AsSbTe$_{3}$ (Cm, #8) | rVV10 (remark: doubtful: the gap is so narrow that the bands may be inverted) | hole conductivity effective mass (directional harmonic mean) 0.215 m0